Compound, Symmetry, Method, Bader volume averaged over Cs sites [Å^3], Bader volume averaged over Re sites [Å^3], Bader volume averaged over Se sites [Å^3]
Cs4Re6Se13, C2/c, r2SCAN+rVV10, 37.2, 14.4, 31.1